Calculated properties

gaseous Zr(OMe)4(PH3), name: tetramethoxo(phosphine)zirconium
functional: ωB97M-V//ωB97X-D3(BJ)
remark: the ion is at best metastable
r.m.s. radius of the attached electron's orbital in the geometry-optimised anion: 2.4 Å